ωB97M-V//ωB97X-D3(BJ) predicts that the gas-phase dissociation B(CH2tBu)Cl2⁺ → BCl2⁺ + CH2tBu (remark: not checked against measurements) has a dissociation energy at 0 K of 1.82 eV.